Computed values

Compound & System & Method & Remark & Core-level S 2p3/2 binding-energy shift (relative to S bonded to 2 H in gaseous H2S) [eV] & Initial-state part of the S 2p3/2 shift (relative to S bonded to 2 H in gaseous H2S) [eV] & Final-state (screening) part of the S 2p3/2 shift (relative to S bonded to 2 H in gaseous H2S) [eV] \\
\hline
bare amorphous HfO2 & S atom (in SH; bonded to H, and to Hf of the surface; accepting an H bond from O) of reacted H2S (split into SH (on Hf) and H (on O)), coverage 0.84 per nm² & r2SCAN ΔSCF on r2SCAN+rVV10 geometries & not checked against measurements; one small patch, and a learned potential made the glass; other products may be lower & -3.30 & -0.96 & -2.34 \\